Computed values

With DFT-r2SCAN, we obtain for Ga substituting for Sn in Cd2SnSiAs4 [I-4] (1 in 4) a ΔE_sub of 0.1 eV.